DFT results

According to r2SCAN, calcite-type indium borate (R-3c) has a density of 5.49 g/cm³, an E_compound − E_competing phases of -90 meV per atom and a cohesive energy per atom of 5.71 eV per atom.